Compound & Space group & System & Functional & Remark & Result \\
\hline
P42/nmc ZrO$_{2}$ containing 3.12 cation% Gd, 3.12 cation% Sc and compensating vacancies on 1.56% of O sites & - & zero stress, one Zr$_{30}$GdScO$_{63}$ special quasirandom structure (SQS) & DFT-HSE06 & not checked against measurements & pseudocubic short-axis length 5.087 Å; length of the middle pseudocubic axis 5.087 Å; max(a$_{pc}$, b$_{pc}$, c$_{pc}$) 5.189 Å \\
non-crystalline In–Ga–Zn oxide with [In]:[Ga]:[Zn] = 2:1:2 & - & Ga atom (bonded to 4 O; 3.50 Å from the defect) at an O vacancy (charge 0; the missing O was bonded to 2 In and 2 Zn; nearest metals Zn at 1.8 Å, In at 1.9 Å, Zn at 2.2 Å, In at 2.5 Å and In at 2.9 Å) & HSE06 on r²SCAN geometries & such values missed their lab check; a learned potential made the glass; it may ionize in a larger cell & C_Q(⁷¹Ga) 20.0 MHz \\
single Mo atom on freestanding pristine monolayer InSe & - & - & RPBE on r²SCAN+rVV10 geometries & not checked against measurements; the top is a crossing of two electronic states; the highest hop lies on one face, not in the crossing; assumes that the spin changes freely & E$_{b}$ for penetration through the sheet, from the most stable site 1.87 eV \\
TiO$_{2}$ (α-PbO$_{2}$ prototype, 8 f.u.) with 1 La-for-Ti and 1 V-for-Ti substitutions & - & stress-free P1 structure, lowest-energy arrangement identified & r²SCAN+rVV10 & not checked against measurements; the α-PbO2-type cell is partly reconstructed; the α-PbO2-type cell's phonons weren't tested & smallest unit-cell parameter 4.707 Å; second-largest lattice parameter 4.938 Å; longest lattice parameter 5.623 Å; V/Z 32.66 Å³; maximum displacement d$_{max}$ from ideal sites 0.51 Å \\
Pca2_1 Hf$_{0.5}$Zr$_{0.5}$O$_{2}$ (111) slab in vacuum (2 cation layers) & - & adsorbate-free, polar along c, Hf and Zr ordered in alternate layers & r²SCAN+rVV10 & not checked against measurements & E$_{rel}$ of the parent crystal (reference: bulk monoclinic P21/c) 38.7 meV per cation; E$_{vac}$ at the face with positive polarisation charge referenced to E$_{vac}$ at the face with negative polarisation charge -0.76 eV \\
ZrO$_{2}$ (polar orthorhombic Pca2₁) doped with Zn on 6.25% of the cation sublattice and charge-balanced by vacancies on 3.12% of O sites & - & zero stress, one Zr$_{30}$Zn$_{2}$O$_{62}$ special quasirandom structure (SQS) & DFT-PBEsol & not checked against measurements & Hill-averaged bulk modulus 192 GPa; modulus of rigidity (Hill average) 84 GPa \\
Si(111), with one H on each top Si atom, after replacing 0.9 H per nm² by F & - & 1.15 nm² cell & HSE06//r²SCAN+rVV10 & r2SCAN+rVV10 missed its lab check on level shifts & valence band maximum of the slab's upper half relative to vacuum -5.36 eV; conduction band edge of the slab's upper half on the absolute (vacuum) scale -3.66 eV \\
Zr$_{5}$Sb$_{3}$Se & #193 & cell and coordinates from the r²SCAN meta-GGA & DFT-PBEsol & - & ρλ along the a axis at constant λ 24.8 ×10⁻¹⁶ Ω m²; ρ₀λ product along c (constant mean free path approximation) 13.5 ×10⁻¹⁶ Ω m²; ρλ product (constant mean free path, from the direction-averaged conductivity) 19.4 ×10⁻¹⁶ Ω m² \\